Simulation summary

HSE12 gives TiIrRhIn (space group I-4m2) a density of states within about 0.2 eV of the Fermi level of 0.209 states/eV per atom and a mean Fermi velocity of 8.564 10⁵ m/s.
DFT (PBEsol) gives CaGeSe2 (space group R-3m) a calculated band gap of 1.28 eV.
DFT (PBEsol) predicts that Ba2GaSbO6 (space group Fm-3m) has a mean electron mass of 0.13 electron masses.
SCAN gives Pt5CdP (space group P4/mmm) an energy of formation of -0.42 eV per atom.
PBEsol+DMFT gives TaMo3CN (space group Imm2) a calculated band gap of 0.00 eV.
hybrid DFT (HSE06) gives Co5NiAl2 (space group I4/mmm) a calculated band gap of 0.00 eV.
DFT (PBEsol) gives ordered GaTe0.5S2.5 (space group P1) an elastic Debye temperature of 184.2 K.
DFT (r2SCAN) predicts that HfSnO4 (space group I41/amd) has a volume of 12.9 Å³ per atom.
Measurements on AuZn (Pm-3m) find a formation enthalpy of -46.1 kJ/mol (298 K). RPA@r2SCAN predicts that B2 AuZn (space group Pm-3m) has an energy of formation of -0.25 eV per atom.
DFT (r2SCAN) gives Y3Ru2Ga (space group P4/mmm) a volume of 20.7 Å³ per atom.
PBEsol+DMFT predicts that TiSi (titanium monosilicide) (space group Fm-3m) has a largest lasting moment of a d shell in the paramagnet of 0.000 μB, a largest instantaneous moment of a d shell of 1.570 μB and a mass enhancement of the quasiparticles of 1.100.
hybrid DFT (HSE06) predicts that MnTa2O6 (manganese tantalate) (space group C2/m) (cell parameters taken from MnV2O6) has a largest spin moment on one atom of 4.553 μB.
SOGGA11 predicts that ordered Hg0.75Mg0.25S0.25Se0.75 (space group Pm) has a hole mass (harmonic mean over directions) of 0.270 m_e and a highest zone-centre vibration of the computed cell of 256.5 cm⁻¹.
DFT-LDA gives K2Bi2O5 (space group P1) (remark: doubtful) a hole mass (harmonic mean over directions) of 3.490 m_e.
hybrid DFT (HSE06) predicts that KBaBO3 (space group C2/m) (remark: doubtful) has a hole mass (harmonic mean over directions) of 3.713 m_e.
r2SCAN+rVV10 gives In2CoNiSb2 (space group R3m) a density of states within about 0.2 eV of the Fermi level of 0.290 states/eV per atom.
DFT (PBEsol) gives CuAl2-type iron digermanide (-2.4% uniaxial deformation along [001]) a volume of 13.5 Å³ per atom.
DFT (r2SCAN) gives Mg3Zn2O5 (space group I4/mmm) (at 12 GPa) a lattice constant a of 2.933 Å, a lattice constant c of 20.76 Å, a density of 5.277 g/cm³, a mean distance to the nearest neighbour of 2.056 Å, a shortest distance from O to its first shell of neighbours of 2.038 Å and a longest distance from O to its first shell of neighbours of 2.118 Å.
DFT (r2SCAN) gives CaPbS2 (space group C2/m) an energy of formation of -1.55 eV per atom.
DFT (r2SCAN) predicts that WPtAg (space group P4/nmm) ((001) plane strained biaxially by -2.4%) has a strain normal to the (001) plane of 2.675 %.
HLE17 gives NaLaIn2I6 (space group R3) (remark: doubtful) a hole mass (harmonic mean over directions) of 1.600 m_e.
MS-PBEl gives Hf4Al2CF (space group P-3m1) a calculated band gap of 0.00 eV.
GFN1-xTB (tight binding) predicts that Ge3Si2C (space group P3m1) ((10-10) plane strained biaxially by +1%) has a volume of 20.1 Å³ per atom.
GFN1-xTB (tight binding) gives ordered Sn0.375Si0.125Ge0.5 (space group Amm2) a volume of 26.0 Å³ per atom.